{"formula": "near-interfacial O vacancy in the am-Al2O3/ZnO(11-20) heterostructure", "case": "2.3 Å into the ZnO from interface 1, at a site bonded to 4 Zn", "xc": "HSE06", "remark": "one site in one model; this method missed its lab check", "+2/0 trap level above the ZnO valence band edge [eV]": 2.23, "E_c − E(+2/0), ZnO [eV]": 0.30, "(+2/0) charge transition level above the VBM of amorphous Al2O3 [eV]": 1.97, "(+2/0) charge transition level below the CBM of amorphous Al2O3 [eV]": 3.47}